First-principles data

FeCoMnNi [Pmmm] was studied in PBEsol (remark: doubtful), where its average Fermi velocity equals 2.533 10⁵ m/s. hcp Ir [P63/mmc] (-3% biaxial strain in the (11-20) plane) was studied in WC (remark: doubtful), where its average Fermi velocity equals 4.996 10⁵ m/s. Within PBEsol, alpha-manganese(II) telluride (+1% strain applied along the [1-100] axis) is found to have an average Fermi velocity of 2.918 10⁵ m/s and a maximum spin magnetic moment on a single atom of 3.937 μB. Experimentally, unstrained MnTe (NiAs type, P63/mmc) has an ordered moment of 5 μB (for Mn). Within PBEsol, HfTiSi2 [Cmmm] (remark: doubtful) is found to have an average Fermi velocity of 4.036 10⁵ m/s. Within r2SCAN, TeSe3 [P4/mmm] (-0.8% strain applied along the [001] axis) is found to have an average Fermi velocity of 12.82 10⁵ m/s, an energy difference ΔE with respect to the unstrained lattice of 0.826 meV atom⁻¹ and a uniaxial tensile stress (negative in compression) of -1.066 GPa. HfSiC2 [Pmm2] was studied in PBEsol (remark: doubtful), where its average Fermi velocity equals 5.821 10⁵ m/s. Within PBEsol, RuSi2 [P6/mmm] (remark: doubtful) is found to have an average Fermi velocity of 5.185 10⁵ m/s. SrAl2Ag [P4/mmm] was studied in PBEsol (remark: doubtful), where its average Fermi velocity equals 7.449 10⁵ m/s. TaAl [P4/mmm] was studied in r2SCAN, where its average Fermi velocity equals 5.736 10⁵ m/s. Within rSCAN, AuCuSnBi [P3m1] (remark: doubtful) is found to have an average Fermi velocity of 8.435 10⁵ m/s. Within AM05, infinite-layer SrCuO2 is found to have an average Fermi velocity of 6.453 10⁵ m/s. Within PBEsol, WMoNi2 [Pmm2] ((100)-plane biaxial strain: +1.6%, cell clamped out of plane) (remark: doubtful) is found to have an average Fermi velocity of 3.184 10⁵ m/s.